Computed values

compound	space group	system	functional	remark	result
LuLiO2	P63/mmc	-	PBEsol+U+D3	-	V/N 14.0 A^3/atom
Mg2Ta2IBr7	Cm	lattice parameters set to Mg2V2IBr7 values	r2SCAN	-	near-Fermi-level density of states (DOS, window half-width ≈ 0.4 eV) 0.416 states/eV per atom
Mo3S2Se2Te2	P3m1	-	r²SCAN+rVV10	-	density 6.640 g/cm³; average nearest-neighbor distance 2.529 Å; lattice constant a 3.339 Å; c-axis length 19.81 Å; average of the 6 shortest interatomic distances from the Mo site 2.569 Å
InAl4AsPSb3	Cm	-	PBEsol	doubtful	ε(0) 14.1
Mg2CdZnTe4	Pmm2	-	evGW0@r²SCAN	-	theoretical band-gap energy 2.81 eV
NaLi3Be2S4	Cm	-	r2SCAN	doubtful	m_e* 0.87 m0
HfOHI	R-3m	-	HSE06+D3(BJ)	without LO-TO splitting	highest Γ-point phonon frequency 1343 cm-1
BaSrZnMoO6	F-43m	-	EV93	-	mean clamped-ion dielectric constant 5.030; isotropically averaged refractive index n(λ → ∞) 2.243; Δn (n_e − n_o) 0.000
MgAuP	P4/nmm	-	HLE17	-	near-Fermi-level density of states (DOS, window half-width ≈ 0.2 eV) 0.045 states/eV per atom
In2Al3As2Sb3	R3m	-	SevenNet-0 (machine-learned potential)	-	lowest zone-center optical phonon frequency (negative if imaginary) 31.23 cm-1
Y2Pd2Ge	Immm	-	OFR2	-	near-Fermi-level density of states (DOS, window half-width ≈ 0.2 eV) 0.642 states/eV per atom
MoRu3Co2	P-6m2	-	HSE06	doubtful	lowest zone-center optical phonon frequency (negative if imaginary) -89.04 cm-1